Simulation summary

CaCdZn2Se4 (I-42m), temperature: 300 / HSE06 / highest principal lattice thermal conductivity at 300 K from the Peierls–Boltzmann equation with the HSE06 hybrid functional 3.81 W m⁻¹ K⁻¹ / mean lattice contribution to the thermal conductivity at 300 K with all elements monoisotopic (Boltzmann equation, HSE06) 3.61 W m⁻¹ K⁻¹ / τ_4ph⁻¹/τ_tot⁻¹ for heat-carrying phonons at T = 300 K (HSE06, Boltzmann equation) 14.0 % / cutoff MFP giving half of the total lattice thermal conductivity at 300 K by the BTE with the HSE06 hybrid functional 36.8 nm / κL along a at 300 K (HSE06, BTE) 3.81 W m⁻¹ K⁻¹ / lattice contribution to the thermal conductivity along b at 300 K (Boltzmann transport, HSE06 hybrid functional) 3.81 W m⁻¹ K⁻¹
Cd4SeS3 (R3m) / HSE06 / highest principal lattice thermal conductivity at 300 K from the Peierls–Boltzmann equation with the HSE06 hybrid functional 10.19 W m⁻¹ K⁻¹
YCu2ScTe4 (P2/m) / HSE06 / highest principal lattice thermal conductivity at 300 K from the Peierls–Boltzmann equation with the HSE06 hybrid functional 2.23 W m⁻¹ K⁻¹
MnPd3O6 (Cmmm), temperature: 300 / HSE06 (remark: without scattering by spins) / highest principal lattice thermal conductivity at 300 K from the Peierls–Boltzmann equation with the HSE06 hybrid functional 31.70 W m⁻¹ K⁻¹ / mean lattice contribution to the thermal conductivity at 300 K with all elements monoisotopic (Boltzmann equation, HSE06) 26.16 W m⁻¹ K⁻¹ / κL along a at 300 K (HSE06, BTE) 25.36 W m⁻¹ K⁻¹ / lattice contribution to the thermal conductivity along b at 300 K (Boltzmann transport, HSE06 hybrid functional) 19.02 W m⁻¹ K⁻¹ / phonon thermal conductivity along c at 300 K from Boltzmann transport calculations with the HSE06 hybrid functional 31.70 W m⁻¹ K⁻¹
Al2SiTe (I-42d) / HSE06 / highest principal lattice thermal conductivity at 300 K from the Peierls–Boltzmann equation with the HSE06 hybrid functional 16.50 W m⁻¹ K⁻¹
YGaO3 (R-3) / HSE06 / highest principal lattice thermal conductivity at 300 K from the Peierls–Boltzmann equation with the HSE06 hybrid functional 6.03 W m⁻¹ K⁻¹
In3AlP4 (P-43m), temperature: 300, grain: 2 / HSE06 / highest principal lattice thermal conductivity at 300 K from the Peierls–Boltzmann equation with the HSE06 hybrid functional 40.85 W m⁻¹ K⁻¹ / mean lattice contribution to the thermal conductivity at 300 K with all elements monoisotopic (Boltzmann equation, HSE06) 41.12 W m⁻¹ K⁻¹ / τ_4ph⁻¹/τ_tot⁻¹ for heat-carrying phonons at T = 300 K (HSE06, Boltzmann equation) 17.2 % / cutoff MFP giving half of the total lattice thermal conductivity at 300 K by the BTE with the HSE06 hybrid functional 501.5 nm / κL along a at 300 K (HSE06, BTE) 40.85 W m⁻¹ K⁻¹ / lattice contribution to the thermal conductivity along b at 300 K (Boltzmann transport, HSE06 hybrid functional) 40.85 W m⁻¹ K⁻¹
LuCuO2 (R-3m) / HSE06 / highest principal lattice thermal conductivity at 300 K from the Peierls–Boltzmann equation with the HSE06 hybrid functional 33.19 W m⁻¹ K⁻¹